Calculated properties

When a shorted capacitor of polar (Pca21) Hf0.5Zr0.5O2 (111) between Ru(0001) electrodes (6 cation planes thick, ordered alloy, hcp Ru strained to fit the film, abrupt single-domain model, polarization counted from cubic fluorite, with 1/2 O removed and 1/2 N added for each outermost cation at its top interface, polarized away from the top interface) is calculated with r2SCAN+rVV10 (remark: not checked against measurements), the polarization along the film normal for the mid-film structure at zero electric field, with respect to cubic fluorite is 35.7 μC/cm², the electric flux density at the center of the film is 36.9 μC/cm², the out-of-plane strain at the film center relative to bulk with the same in-plane lattice parameters is -0.1 % and the bulk-averaged out-of-plane polar cation–anion offset Δz_bulk is 0.17 Å.
We ran r2SCAN+rVV10 on a polar Pca2_1 Hf₀.₅Zr₀.₅O₂(001) slab between the (110) faces of two molybdenum electrodes shorted together (t = 8 cation layers, cation-ordered, Mo (bcc) strained to lattice-match the film, abrupt monodomain model, P = 0 for cubic fluorite, upper interface with Al on every outermost cation site and 1/2 V_O per site, P up (toward the upper interface)) (remark: not checked against measurements) and found that its polarization along the film normal for the mid-film structure at zero electric field, with respect to cubic fluorite is 49.2 μC/cm², its electric flux density at the center of the film is 47.6 μC/cm², its out-of-plane strain at the film center relative to bulk with the same in-plane lattice parameters is 0.1 % and its bulk-averaged out-of-plane polar cation–anion offset Δz_bulk is 0.29 Å.
We ran r2SCAN+rVV10 on a short-circuited LaNiO₃(001)/HfO₂(001)/LaNiO₃(001) capacitor with a polar Pca2_1 film and NiO₂-terminated electrodes (8 cation planes thick, cubic perovskite LaNiO3 strained to fit the film, abrupt single-domain model, polarization counted from cubic fluorite) (remark: not checked against measurements; the electrode is strained by up to 6.6%; an electrode reconstructed; a band edge is near the Fermi level in r2SCAN+rVV10, so carriers may spill into the film) and found that its polarization along the film normal for the mid-film structure at zero electric field, with respect to cubic fluorite is 53.1 μC/cm² and its electric flux density at the center of the film is 52.2 μC/cm².
When a P4mm BaTiO₃(001) slab between two RuO₂-terminated SrRuO₃(001) electrodes held at the same potential (17 cation planes with BaO outermost, ε_biaxial = -3%, SrRuO₃ (Pm-3m perovskite) strained to the film's in-plane cell, sharp-interface monodomain model) is calculated with r2SCAN+rVV10 (remark: not checked against measurements; carriers spilled into the film in r2SCAN+rVV10, so barriers and fields reflect a pinned band edge, not the interface), the out-of-plane polarisation P_⊥ (film-centre structure, zero field) is 42.9 μC/cm².
We ran r2SCAN+rVV10 on a short-circuited TaC(111)/Al₀.₇₅Sc₀.₂₅N(0001)/TaC(111) capacitor with a wurtzite film and C-terminated electrodes (8 cation layers, ordered alloy whose minority cations form zigzag chains, rocksalt TaC pseudomorphic to the film, single ferroelectric domain, abrupt junctions) (remark: not checked against measurements) and found that its normal component of the zero-field polarization for the geometry of the film's central layers, measured from the centrosymmetric layered hexagonal structure is 120.2 μC/cm², its electric flux density at the center of the film is 122.2 μC/cm², its out-of-plane strain at the film center relative to bulk with the same in-plane lattice parameters is 0.3 % and its bulk-averaged out-of-plane polar cation–anion offset Δz_bulk is 0.55 Å.
We ran r2SCAN+rVV10 on an MFM capacitor at 0 V (ferroelectric: tetragonal P4mm PbTiO₃ (001), both electrodes: Pt (001)) (17 cation planes thick, ending in PbO, fcc Pt strained to fit the film, abrupt single-domain model, with La in place of all the outermost cations at its top interface, polarized toward the top interface) (remark: not checked against measurements; carriers spilled into the film in r2SCAN+rVV10, so barriers and fields reflect a pinned band edge, not the interface) and found that its out-of-plane polarisation P_⊥ (film-centre structure, zero field) is 58.5 μC/cm² and its electric flux density at the center of the film is 55.7 μC/cm².
When a wurtzite-phase Al₀.₆₇Sc₀.₃₃N(0001) layer between two niobium (110) contacts held at the same potential (8-cation-plane alloy film, zigzag-chain minority-cation order, Nb (bcc) strained to match, abrupt contacts, single-domain state) is calculated with r2SCAN+rVV10 (remark: not checked against measurements; the electrode is strained by up to 5.1%), the normal component of the zero-field polarization for the geometry of the film's central layers, measured from the centrosymmetric layered hexagonal structure is 107.4 μC/cm², the electric flux density at the center of the film is 107.8 μC/cm² and the out-of-plane strain at the film center relative to bulk with the same in-plane lattice parameters is 0.2 %.
When a short-circuited TiC(111)/Al₀.₆₇Sc₀.₃₃N(0001)/TiC(111) capacitor with a wurtzite film and Ti-terminated electrodes (8 cation layers, ordered alloy whose minority cations form zigzag chains, rocksalt TiC pseudomorphic to the film, single ferroelectric domain, abrupt junctions) is calculated with r2SCAN+rVV10 (remark: not checked against measurements; the electrode is strained by up to 7.1%; a band edge is near the Fermi level in r2SCAN+rVV10, so carriers may spill into the film), the normal component of the zero-field polarization for the geometry of the film's central layers, measured from the centrosymmetric layered hexagonal structure is 104.1 μC/cm² and the electric flux density at the center of the film is 102.7 μC/cm².
We ran r2SCAN+rVV10 on a short-circuited NbN(110)/Hf₀.₅Zr₀.₅O₂(001)/NbN(110) capacitor with a ferroelectric Pca2_1 film (8 cation layers, ordered alloy, rock-salt NbN strained to match the film, abrupt interfaces, single domain, polarization referenced to cubic fluorite) (remark: not checked against measurements) and found that its polarization along the film normal for the mid-film structure at zero electric field, with respect to cubic fluorite is 36.7 μC/cm², its electric flux density at the center of the film is 33.2 μC/cm², its out-of-plane strain at the film center relative to bulk with the same in-plane lattice parameters is 0.6 % and its bulk-averaged out-of-plane polar cation–anion offset Δz_bulk is 0.29 Å.
When an MFM capacitor at 0 V (ferroelectric: tetragonal P4mm PbTiO₃ (001), both electrodes: Ir (001)) (17 cation planes thick, ending in PbO, fcc Ir strained to fit the film, abrupt single-domain model) is calculated with r2SCAN+rVV10 (remark: not checked against measurements), the out-of-plane polarisation P_⊥ (film-centre structure, zero field) is 95.3 μC/cm², the electric flux density at the center of the film is 95.7 μC/cm², the out-of-plane strain at the film center relative to bulk with the same in-plane lattice parameters is 0.5 % and the bulk-averaged out-of-plane polar cation–anion offset Δz_bulk is 0.41 Å.
When ferroelectric orthorhombic (Pca2_1) ZrO₂(111) sandwiched between short-circuited Cu(111) electrodes (6 cation layers thick, fcc Cu strained to match the film, abrupt interfaces, single domain, polarization referenced to cubic fluorite) is calculated with r2SCAN+rVV10 (remark: not checked against measurements; the electrode is strained by up to 5.3%), the polarization along the film normal for the mid-film structure at zero electric field, with respect to cubic fluorite is 29.9 μC/cm², the electric flux density at the center of the film is 29.4 μC/cm² and the out-of-plane strain at the film center relative to bulk with the same in-plane lattice parameters is 0.0 %.
We ran r2SCAN+rVV10 on a shorted capacitor of wurtzite Al0.75Sc0.25N (0001) between B-ended TiB2(0001) electrodes (8 cation planes thick, ordered alloy with zigzag chains of the rarer cation, AlB2-type TiB2 strained to fit the film, abrupt single-domain model) (remark: not checked against measurements; the electrode is strained by up to 6.8%) and found that its normal component of the zero-field polarization for the geometry of the film's central layers, measured from the centrosymmetric layered hexagonal structure is 122.6 μC/cm², its electric flux density at the center of the film is 126.1 μC/cm² and its out-of-plane strain at the film center relative to bulk with the same in-plane lattice parameters is 0.6 %.
We ran r2SCAN+rVV10 on a shorted capacitor of wurtzite Al0.67Sc0.33N (0001) between Mo(110) electrodes (8 cation planes thick, ordered alloy with zigzag chains of the rarer cation, bcc Mo strained to fit the film, abrupt single-domain model) (remark: not checked against measurements) and found that its normal component of the zero-field polarization for the geometry of the film's central layers, measured from the centrosymmetric layered hexagonal structure is 109.1 μC/cm², its electric flux density at the center of the film is 110.1 μC/cm², its out-of-plane strain at the film center relative to bulk with the same in-plane lattice parameters is 0.4 % and its bulk-averaged out-of-plane polar cation–anion offset Δz_bulk is 0.50 Å.
We ran r2SCAN+rVV10 on a short-circuited SrVO₃(001)/HfO₂(001)/SrVO₃(001) capacitor with a polar Pca2_1 film and VO₂-terminated electrodes (8 cation planes thick, cubic perovskite SrVO3 strained to fit the film, abrupt single-domain model, polarization counted from cubic fluorite) (remark: not checked against measurements; the electrode is strained by up to 7.2%; an electrode reconstructed) and found that its polarization along the film normal for the mid-film structure at zero electric field, with respect to cubic fluorite is 61.7 μC/cm² and its out-of-plane strain at the film center relative to bulk with the same in-plane lattice parameters is -0.3 %.
When a polar Pca2_1 Hf₀.₅Zr₀.₅O₂(001) slab between the (110) faces of two aluminum electrodes shorted together (8 cation layers, ordered cation arrangement, fcc aluminum pseudomorphic to the film, single ferroelectric domain, abrupt junctions, P relative to centrosymmetric cubic fluorite) is calculated with r2SCAN+rVV10 (remark: not checked against measurements; the electrode is strained by up to 6.9%; an electrode reconstructed), the polarization along the film normal for the mid-film structure at zero electric field, with respect to cubic fluorite is 57.8 μC/cm², the electric flux density at the center of the film is 58.6 μC/cm² and the out-of-plane strain at the film center relative to bulk with the same in-plane lattice parameters is -0.2 %.
We ran r2SCAN+rVV10 on a wurtzite AlN(0001) capacitor with shorted RuAl(110) electrodes (ferroelectric: 8 cation layers, single domain, electrodes: CsCl-type RuAl strained to the ferroelectric, interfaces: abrupt) (remark: not checked against measurements; the electrode is strained by up to 6.2%; an electrode reconstructed) and found that its normal component of the zero-field polarization for the geometry of the film's central layers, measured from the centrosymmetric layered hexagonal structure is 136.2 μC/cm², its electric flux density at the center of the film is 137.0 μC/cm² and its out-of-plane strain at the film center relative to bulk with the same in-plane lattice parameters is 0.1 %.